Computed values

Task: estimate the r²SCAN+rVV10 result for monoclinic Co5IrTe12 (C2/m).
Answer: mean Bader charge (Co) 0.10 e, mean Bader charge (Ir) -0.44 e and mean Bader charge (Te) 0.00 e

Q: What does r2SCAN give for orthorhombic CuNbPtRu (Pmmm)?
A: The interband ε2 (0.5 eV) is 31, the interband ε2 (0.75 eV) is 29, the interband ε2 (1 eV) is 38, the interband ε2 (1.25 eV) is 47, the interband ε2 (1.5 eV) is 50 and the interband ε2 (2 eV) is 46.

Q: What does r2SCAN give for monoclinic Au7Ca2Ge2 (C2/m)?
A: The states at the Fermi level per eV per atom of its element (Ca 3d) is 0.31, the states at the Fermi level per eV per atom of its element (Au 5d) is 0.085, the states at the Fermi level per eV per atom of its element (Ge 4s) is 0.081 and the states at the Fermi level per eV per atom of its element (Ge 4p) is 0.56.

Experiment gives SiO2 (quartz, P3121) a band gap of 9.0 eV (approximate).
Q: What does HSE06 give for SiO2 (C2/c)?
A: The computed band gap is 7.6 eV.

Task: estimate the r2SCAN result for orthorhombic Al3Nb12Ti (Pmmm).
Answer: resistivity times mean free path along worst axis 13.8 ×10⁻¹⁶ Ω m²

Q: What does r2SCAN give for Sc3GeN (P4/mbm)?
A: The electrons per atom (filled shells, Sc 3d) is 1.8, the band centre from the Fermi level (filled shells, Sc 3d) is -2.52 eV, the electrons per atom (filled shells, Ge 4s) is 1.4, the band centre from the Fermi level (filled shells, Ge 4s) is -9.16 eV, the electrons per atom (filled shells, Ge 4p) is 3.4 and the band centre from the Fermi level (filled shells, Ge 4p) is -2.90 eV.

Task: estimate the r2SCAN result for cubic AgCu6Sc12 (Im-3).
Answer: volume 20 Å³/atom

Q: What does r²SCAN+rVV10 give for C7HClKNO4 (P21/c)?
A: The energy above hull is 339 meV/atom, the cohesive energy is 5.55 eV/atom and the density is 2.01 g/cm³.

Q: What does r²SCAN+rVV10 give for monoclinic C10H12Cu2N10O2 (P21/c)?
A: The elastic constant (C46) is -4.3 GPa.

Q: What does r2SCAN give for Fe2NiRh (Cmmm)?
A: The unscreened plasma energy of free electrons is 5.95 eV, the least unscreened plasma energy over polarisations is 5.79 eV, the sunlight absorbed by an opaque piece is 37 %, the daylight through a 10 nm film is 16 %, the width of hyperbolic range is 0.00 eV and the mean interband ε2 from 800 to 2500 nm is 26.

Q: What does r2SCAN give for orthorhombic Ag2F8HfSr (Pmmm)?
A: The elastic constant (C11) is 138 GPa, the elastic constant (C12) is 51.7 GPa, the elastic constant (C13) is 56.3 GPa, the elastic constant (C22) is 104 GPa, the elastic constant (C23) is 47.0 GPa and the elastic constant (C33) is 117 GPa.

Task: estimate the r2SCAN result for tetragonal Mn2Ta3W (P4/mmm).
Answer: resistivity times mean free path along worst axis 14.5 ×10⁻¹⁶ Ω m²